DFT results

Calculations on Ta_{Ti} in Hf2Nb2TiC5 [R3m] (1/4 substitution) with r²SCAN yield a density of electronic states g(E) within roughly 0.4 eV on either side of the Fermi level of 0.272 states/eV per atom.
Calculations on the (10-10) Hf2Co3Ge surface [P63/mmc] (film thickness 12.9 Å) with optPBE-vdW (remark: doubtful: it includes the strain energy of another functional's geometry) yield a γ_surf of 2.48 J m⁻².
With SevenNet-l3i5+D3(BJ) (machine-learned potential), we obtain for MgSn4ZnO6 [Cm] (remark: without LO-TO splitting) a top zone-centre optical mode of 539 cm^-1.
With r²SCAN, we obtain for Zr_{Ca} in CaC6 [P63/mmc] (1/8 substitution) an a of 4.325 Å, a unit-cell parameter c of 8.824 Å, a doped-site bond distance d_avg, averaged over the 12 nearest neighbours of 2.541 Å and a relative variation of the volume per atom of -1.343 %.
With r²SCAN, we obtain for Vac_{C}⁰ (site 2 of 3) in Nb6C3N [R3] (40-atom supercell) a density of electronic states g(E) within roughly 0.4 eV on either side of the Fermi level of 0.406 states/eV per atom.
Calculations on the (110) surface of MgInBi [F-43m] (12.4 Å film) with GGA-PBEsol yield a γ_surf of 0.51 J m⁻².
Calculations on biphosphammite (H6PNO4) with PBEsol+D3(BJ) yield a calculated largest gap near E_F of 5.730 eV and a calculated gap between the highest occupied and lowest unoccupied levels of 5.730 eV. As measured, it has an optical gap of 6.8 eV (approximate one-photon absorption edge).
Calculations on a (11-20) film of Ga4N3P (about 8 Å thick (on the ordered crystal's own axes), with As for the outermost P) with BEEF-vdW yield an electron affinity (EA) of 4.54 eV.
Calculations on LiBaBi [P63/mmc] with sX-LDA yield a calculated E_g of 0.75 eV.
Calculations on Vac_{Y}⁰ (next to 5 As and 1 Sb) in Y4As3Sb [Cmmm] (relative to the pure elements, supercell of 32 atoms) with rMS-RPBEl (remark: doubtful: it includes the strain energy of another functional's geometry) yield an energy of formation of 5.91 eV.
With HISS, we obtain for Sb_{Si} in Ta4SiSe8 [F-43m] (1/4 substitution) a density of electronic states g(E) within roughly 0.4 eV on either side of the Fermi level of 0.429 states/eV per atom.
With OFR2, we obtain for Si substituting for Ge (site 2 of 5) in Sn2Ge5 [P-1] (1 in 20) a density of electronic states g(E) within roughly 0.4 eV on either side of the Fermi level of 0.068 states/eV per atom.